DFT results

At the DFT (PBEsol) level, SnCuRu in P4/nmm shows a density of electronic states g(E) within roughly 0.2 eV on either side of the Fermi level of 0.847 states/eV per atom, a G_H of 47.52 GPa, an E_VRH of 130.0 GPa, a second-order elastic constant C11 of 184.9 GPa, a second-order elastic constant C12 of 156.0 GPa and a second-order elastic constant C13 of 140.8 GPa.
At the DFT (PBEsol) level, PdNb₂ in P4/nmm (pressurized to 2 GPa) shows a density of electronic states g(E) within roughly 0.2 eV on either side of the Fermi level of 0.816 states/eV per atom.
According to DFT-LDA, Ge₃C in P3m1 (ε_biax = -0.8% in the (101̄0) plane) has a density of electronic states g(E) within roughly 0.2 eV on either side of the Fermi level of 0.205 states/eV per atom, an average v_F of 4.557 10⁵ m/s, a ΔE vs. the undeformed cell of 1.387 meV/atom and a mean in-plane stress σ_∥ (positive = tensile) of -1.663 GPa.
According to DFT-LDA, Si3C in Imm2 has a density of electronic states g(E) within roughly 0.2 eV on either side of the Fermi level of 0.150 states/eV per atom.
At the r2SCAN meta-GGA level, NiIr₄ in R3̄m (ε_biax = -2% in the (0001) plane) shows a density of electronic states g(E) within roughly 0.2 eV on either side of the Fermi level of 1.087 states/eV per atom, a ΔE vs. the undeformed cell of 27.71 meV/atom and a mean in-plane stress σ_∥ (positive = tensile) of -17.12 GPa.
According to WC+SOC, Ag₃LiY₂Ba₂ in I4mm (uniaxial strain ∥ [001]: -1.5%) has a density of electronic states g(E) within roughly 0.2 eV on either side of the Fermi level of 0.916 states/eV per atom.
According to DFT (PBEsol), Ti3NbC2N2 in Pmm2 has a density of electronic states g(E) within roughly 0.2 eV on either side of the Fermi level of 0.683 states/eV per atom, a spin polarization ratio near the Fermi energy of 12.63 % and a highest spin magnetic moment among all atomic sites of 0.164 Bohr magnetons.
According to optB88-vdW, SbCu in P63/mmc has a density of electronic states g(E) within roughly 0.2 eV on either side of the Fermi level of 0.440 states/eV per atom and an average v_F of 7.855 10⁵ m/s.
At the DFT (PBEsol) level, CuAg₂Pt₃ in P3̄m1 shows a density of electronic states g(E) within roughly 0.2 eV on either side of the Fermi level of 0.411 states/eV per atom, a G_H of 72.17 GPa, an E_VRH of 194.0 GPa, a second-order elastic constant C11 of 360.9 GPa, a second-order elastic constant C12 of 150.3 GPa and a second-order elastic constant C13 of 132.0 GPa.
According to rev-vdW-DF2, Pt₂WSe₄Te₂ in C2/m has a density of electronic states g(E) within roughly 0.2 eV on either side of the Fermi level of 0.828 states/eV per atom.
According to DFT-LDA, CdAg₂SiSe₂Te₂ in Fmm2 has a density of electronic states g(E) within roughly 0.2 eV on either side of the Fermi level of 0.054 states/eV per atom.
At the SCAN level, Ni₂CoPtSi₂ in P4mm (using the PtPdNi₂Si₂ cell parameters) shows a density of electronic states g(E) within roughly 0.2 eV on either side of the Fermi level of 0.191 states/eV per atom, a spin polarization ratio near the Fermi energy of -8.27 % and a highest spin magnetic moment among all atomic sites of 1.233 Bohr magnetons.
At the HSE03 level, Ti₃W₂Ta₄ in P3̄m1 (using the Ta₄W₂Mo₃ cell parameters) shows a density of electronic states g(E) within roughly 0.2 eV on either side of the Fermi level of 1.219 states/eV per atom.
According to DFT-LDA, VW2CN2 in C2 has a density of electronic states g(E) within roughly 0.2 eV on either side of the Fermi level of 0.350 states/eV per atom.
According to WC, PdBaP in P6₃/mmc has a density of electronic states g(E) within roughly 0.2 eV on either side of the Fermi level of 0.658 states/eV per atom, a G_H of 31.33 GPa, an E_VRH of 82.96 GPa, a second-order elastic constant C11 of 135.8 GPa, a second-order elastic constant C12 of 82.87 GPa and a second-order elastic constant C13 of 43.21 GPa.
At the TM level, VGe in P2₁3 shows a density of electronic states g(E) within roughly 0.2 eV on either side of the Fermi level of 0.510 states/eV per atom.
At the DFT-LDA level, Y3LuB4 in Cm (-0.8% biaxial strain in the (001) plane) shows a density of electronic states g(E) within roughly 0.2 eV on either side of the Fermi level of 0.662 states/eV per atom.
According to r2SCAN meta-GGA, Co₂IrLa in R3̄m (using the LaFeCo₂ cell parameters) has a density of electronic states g(E) within roughly 0.2 eV on either side of the Fermi level of 0.773 states/eV per atom, an average v_F of 2.963 10⁵ m/s, a spin polarization ratio near the Fermi energy of -2.53 % and a highest spin magnetic moment among all atomic sites of 1.582 Bohr magnetons.
According to AM05, Co₅W in P6̄2m has a density of electronic states g(E) within roughly 0.2 eV on either side of the Fermi level of 1.149 states/eV per atom, a spin polarization ratio near the Fermi energy of -22.53 % and a highest spin magnetic moment among all atomic sites of 0.832 Bohr magnetons.
At the r2SCAN meta-GGA level, VS2 in P42/mnm shows a density of electronic states g(E) within roughly 0.2 eV on either side of the Fermi level of 0.807 states/eV per atom.
At the DFT-LDA level, CuNiLa₂Ge₂ in P6̄m2 shows a density of electronic states g(E) within roughly 0.2 eV on either side of the Fermi level of 0.631 states/eV per atom.
According to r2SCAN meta-GGA, MnAl in P4/mmm (at 15 GPa) (remark: doubtful: the cell isn't fully relaxed) has a density of electronic states g(E) within roughly 0.2 eV on either side of the Fermi level of 0.735 states/eV per atom, an average v_F of 3.556 10⁵ m/s, a spin polarization ratio near the Fermi energy of 5.49 % and a highest spin magnetic moment among all atomic sites of 2.509 Bohr magnetons. Experimentally, MnAl (τ, P4/mmm) at ambient pressure has an ordered moment of 1.94 μB (for Mn).
According to AM05, ordered CoNiGe₀.₅Si₀.₅ in P4mm has a density of electronic states g(E) within roughly 0.2 eV on either side of the Fermi level of 1.227 states/eV per atom, a spin polarization ratio near the Fermi energy of -26.08 % and a highest spin magnetic moment among all atomic sites of 0.228 Bohr magnetons.
At the HSEsol level, Zn₂PdLaCa in Imm2 (ε_biax = +2.4% in the (100) plane) shows a density of electronic states g(E) within roughly 0.2 eV on either side of the Fermi level of 0.597 states/eV per atom, a ΔE vs. the undeformed cell of 7.396 meV/atom and a mean in-plane stress σ_∥ (positive = tensile) of 2.054 GPa.
According to DFT (PBEsol), InAu₂Y₃ in P4/mmm (ε_biax = -2% in the (100) plane) has a density of electronic states g(E) within roughly 0.2 eV on either side of the Fermi level of 0.682 states/eV per atom, a ΔE vs. the undeformed cell of 5.471 meV/atom and a mean in-plane stress σ_∥ (positive = tensile) of -1.950 GPa.
According to HSE06 hybrid DFT, WZrN in P31m (using the TiWN cell parameters) has a density of electronic states g(E) within roughly 0.2 eV on either side of the Fermi level of 0.224 states/eV per atom.
According to DFT (PBEsol), C15 Ni₂La in Fd3̄m has a density of electronic states g(E) within roughly 0.2 eV on either side of the Fermi level of 0.593 states/eV per atom.
At the SCAN level, δ′-NbN in P63/mmc shows a density of electronic states g(E) within roughly 0.2 eV on either side of the Fermi level of 0.194 states/eV per atom and an average v_F of 4.369 10⁵ m/s.
According to HSE06 hybrid DFT, Nb3Au in Pm-3n (-1.5% biaxial strain in the (111) plane) has a density of electronic states g(E) within roughly 0.2 eV on either side of the Fermi level of 1.158 states/eV per atom, a ΔE vs. the undeformed cell of 2.097 meV/atom and a mean in-plane stress σ_∥ (positive = tensile) of -2.362 GPa.
According to DFT-LDA, ordered Ga₀.₈Al₀.₂P₀.₄Sb₀.₆ in R3m (using the Ga₄AlP₂As₃ cell parameters) has a density of electronic states g(E) within roughly 0.2 eV on either side of the Fermi level of 0.048 states/eV per atom.
According to OFR2, VNi5 in C2/m has a density of electronic states g(E) within roughly 0.2 eV on either side of the Fermi level of 1.042 states/eV per atom.
According to r2SCAN meta-GGA, NbTi₂ in I4/mmm has a density of electronic states g(E) within roughly 0.2 eV on either side of the Fermi level of 1.652 states/eV per atom, an average v_F of 2.831 10⁵ m/s, a ħω_p (directional average) of 5.117 eV, an in-plane Drude plasma frequency of 4.993 eV, a Drude plasma energy ħω_p along the c axis of 5.357 eV and a ρ_0λ averaged over transport directions of 6.490 10⁻¹⁶ Ω m².